We ran PBEsol+D3(BJ) on RbGeSbBr₆ (space group P312) and found that its CBM effective mass is 0.63 m₀. When the (11-20) surface of La2FeCoO6 (space group R-3) (5.4 Å film) is calculated with AM05, the largest on-site spin moment is 3.293 μ_B. When Ta5Ru6Ni (space group Immm) is calculated with PBEsol, the electronic density of states near the Fermi level (within about 0.4 eV) is 0.683 states/eV per atom, the shear modulus (VRH average) is 80.30 GPa, the E_VRH is 218.9 GPa, the Poisson's ratio (Voigt–Reuss–Hill average) is 0.363, the vL (polycrystal) is 5.071 km/s and the transverse wave speed cT in a polycrystalline solid is 2.353 km/s. We ran r2SCAN on Ga substituting for Ge in LaAg2SnGe (space group I4mm) (1 in 5) and found that its cell parameter a is 4.461 Å, its c-axis length is 11.44 Å, its doped-site bond distance d_avg, averaged over the 5 nearest neighbours is 2.613 Å and its change in cell volume per atom is -0.085 %. We ran HSE06 on hexagonal yttrium(III) oxide (space group P-3m1) and found that its calculated maximum gap around the Fermi energy is 5.789 eV and its calculated HOMO-LUMO energy gap ΔEHL is 5.789 eV. In experiments on Y2O3 (Ia-3), the band gap is 5.5 eV. When the (010) surface of TiSi2-type RuAl₂ (t_film = 10.0 Å) is calculated with LDA, the E_vac − EF is 4.96 eV. When Sc incorporated on the In sublattice in orthorhombic indium monosulfide (1 out of 16) is calculated with PET-OMat-S (machine-learned potential) (remark: doubtful: it relaxed to a cell whose proportions differ from the given one's by over 8%), the energy of substitution is -1.70 eV. When CsRbSn4Br10 (space group I422) is calculated with SevenNet-0+D3(BJ) (machine-learned potential), the enthalpy of formation is -1.33 eV/atom. We ran PBEsol on the (10-10) surface of Mg₃Ir₂RhGa₃ (space group P-62m) (t_film = 6.3 Å) and found that its E_surf is 1.71 J/m². When a neutral B interstitial in LaCr6S8 (space group R-3) (30-atom cell) is calculated with EV93, the electronic density of states near the Fermi level (within about 0.4 eV) is 0.480 states/eV per atom. We ran HSE06 on Ti substituting for Sn in SrSnO3 (space group Imma) (1 in 8) and found that its cell parameter a is 5.686 Å, its b lattice parameter is 8.005 Å, its c-axis length is 5.720 Å, its doped-site bond distance d_avg, averaged over the 6 nearest neighbours is 1.974 Å and its change in cell volume per atom is -1.338 %. When In incorporated on the Ge sublattice in Mg₃Ge₂ (space group P4₃2₁2) (1 out of 16) is calculated with PBEsol, the cell parameter a is 5.338 Å, the c-axis length is 13.94 Å, the doped-site bond distance d_avg, averaged over the 10 nearest neighbours is 2.986 Å and the change in cell volume per atom is 1.242 %. We ran r2SCAN on Cs5AuAs2 (space group R-3m) and found that its CBM effective mass is 0.47 m₀. We ran LDA on Sc₄RuCu (space group P4/mmm) and found that its electronic density of states near the Fermi level (within about 0.4 eV) is 1.111 states/eV per atom. When the (110) surface of Ti₄CN₃ (space group P2/c) (t_film = 7.6 Å) is calculated with optB88-vdW (remark: doubtful: it includes the strain energy of another functional's geometry), the E_surf is 2.44 J/m². When the (100) surface of Rb₂GeBr₂I₂ (space group I4/mmm) (t_film = 13.6 Å) is calculated with HSE06, the calculated bandgap energy is 2.07 eV.